First-principles data

compound	space group	method	result
CsKPbCl4	I4mm	r²SCAN+rVV10	in-plane electron effective mass m*_ab 0.33 m_0; electron effective mass along [001] 5.3 m_0
MgHf3Rh4	R-3m	r2SCAN meta-GGA	volume 17 A^3/atom
Na3Pu2TiS6	C2/m, #12	HSE06 hybrid DFT	theoretical bandgap 1.4 eV
Rb2KRhF6	I4/m	HSE06 hybrid DFT	theoretical bandgap 4.7 eV
Ce3Al4Si6	P-3m1, #164	r2SCAN meta-GGA	average Bader volume of Ce 21.8 Å3; average Bader volume of Al 8.4 Å3; average Bader volume of Si 29.0 Å3
C8H9BrN2O4	P-1, #2	r²SCAN+rVV10	N 2p orbital occupancy per atom 2.6; band center ε_2p − E_VBM of occupied N states -7.15 eV; Br 4p orbital occupancy per atom 5.0; band center ε_4p − E_VBM of occupied Br states -2.77 eV
Ac3InGa5O14	P321, #150	r2SCAN meta-GGA	EFG tensor eigenvalue V_zz for In -5.04 ×10²¹ V/m²; In-site field-gradient asymmetry parameter 0.00; magnitude of C_Q(In) 94.2 MHz; highest zero-field quadrupole resonance frequency of the In nuclei 15.7 MHz; EFG tensor eigenvalue V_zz for Ac 17.5 ×10²¹ V/m²; Ac-site field-gradient asymmetry parameter 0.58
MgMn3O7	R-3	HSE06 hybrid DFT	max. abs. magnetic moment per Mn atom (within atomic spheres) 2.62 μ_B